{"compound": "PtTi", "space_group": "P4/mmm", "system": "neutral O_i, Ti-rich limit, 32-atom supercell", "method": "MACE-MPA-0 (machine-learned potential)", "E_f [eV]": -3.0}
{"compound": "antiperovskite Ca3GeN", "system": "neutral V_N, 35-atom simulation cell, with respect to the elemental phases", "method": "SevenNet-l3i5 (machine-learned potential)", "E_f [eV]": 1.2}
{"compound": "NbCo4Au", "space_group": "F-43m", "system": "neutral Nb-on-Au antisite, 24-atom cell, from the pure elements", "method": "r2SCAN+rVV10", "remark": "doubtful: it includes the strain energy of another functional's geometry", "E_f [eV]": -0.6}
{"compound": "AlGa2LaMg", "space_group": "I-4m2", "system": "neutral Mg_Ga, 25-atom simulation cell, with respect to the elemental phases", "method": "optB86b-vdW", "remark": "doubtful: it includes the strain energy of another functional's geometry", "E_f [eV]": 1.0}
{"compound": "RuMgLi2O4", "space_group": "P2/m", "system": "neutral Li_Ru, 32-atom simulation cell, with respect to the elemental phases", "method": "HSE06", "remark": "doubtful: it includes the strain energy of another functional's geometry", "E_f [eV]": 0.3}
{"compound": "Al9Cu2Ni2Pt2", "space_group": "P-3m1", "system": "neutral V_Ni, 45-atom simulation cell, with respect to the elemental phases", "method": "r²SCAN", "E_f [eV]": 2.3}
{"compound": "In3Ga2P2Sb3", "space_group": "Cm", "system": "neutral Sb-on-In antisite (next to 4 Sb), 30-atom cell, from the pure elements", "method": "AM05", "remark": "doubtful: it includes the strain energy of another functional's geometry", "E_f [eV]": 1.2}
{"compound": "GaCuSrSi2", "space_group": "I-4m2", "system": "neutral C_i, 25-atom simulation cell, with respect to the elemental phases", "method": "PBEsol", "E_f [eV]": 2.2}
{"compound": "Al5In2AsSb6", "space_group": "Imm2", "system": "neutral In_Al (site 2 of 5), 28-atom simulation cell, with respect to the elemental phases", "method": "r²SCAN", "E_f [eV]": 0.1}
{"compound": "SnPd5", "space_group": "R32", "system": "neutral H_i, Sn-rich limit, 24-atom supercell", "method": "r²SCAN", "E_f [eV]": 0.0}
{"compound": "Ti2ZrN3", "space_group": "P-3m1", "system": "neutral V_Zr, 48-atom simulation cell, with respect to the elemental phases", "method": "HSE06", "remark": "doubtful: it includes the strain energy of another functional's geometry", "E_f [eV]": 2.7}
{"compound": "Zr2Y3N4", "space_group": "P-3m1", "system": "neutral V_N (site 1 of 2), 36-atom simulation cell, with respect to the elemental phases", "method": "r2SCAN-L", "remark": "doubtful: it includes the strain energy of another functional's geometry", "E_f [eV]": 4.2}
{"compound": "Cd7STe6", "space_group": "R3m", "system": "neutral V_Te (site 6 of 6), 42-atom simulation cell, with respect to the elemental phases", "method": "SevenNet-l3i5+D3(BJ) (machine-learned potential)", "E_f [eV]": 2.3}
{"compound": "Zn3CuNb2", "space_group": "P6_3/mmc", "system": "neutral V_Nb, 36-atom simulation cell, with respect to the elemental phases", "method": "PET-OMat-S (machine-learned potential)", "E_f [eV]": 2.4}
{"compound": "V6Ge2P", "space_group": "P31m", "system": "neutral v_V (14-fold site), 27-atom simulation cell, with respect to the elemental phases", "method": "r²SCAN", "E_f [eV]": 1.3}
{"compound": "TiScBa2O6", "space_group": "Fm-3m", "system": "neutral H_i, 30-atom simulation cell, with respect to the elemental phases", "method": "MACE-MPA-0 (machine-learned potential)", "E_f [eV]": -2.1}